Calculated properties

When O1 Sn1 (space group #31) is calculated with rVV10, the conduction-band effective mass is 0.34 m_0.
When ordered Sn<sub>0.5</sub>Si<sub>0.5</sub>O<sub>2</sub> (space group #5) (uniaxially strained by +3% along [001]) is calculated with DFT-PBEsol, the conduction-band effective mass is 0.65 m_0.
We ran LAK on ordered Mg<sub>0.4</sub>Zn<sub>0.6</sub>O (space group #160) and found that its conduction-band effective mass is 0.27 m_0.
We ran DFT-PBEsol on Al2 Hf1 O6 Pb1 (space group #155) and found that its conduction-band effective mass is 1.02 m_0.